Calculated properties

compound, symmetry, functional, modulus of the U atomic spin moment with SO coupling [μ_B]
monoclinic Na2UHfSe4, No. 10, r2SCAN, 2.36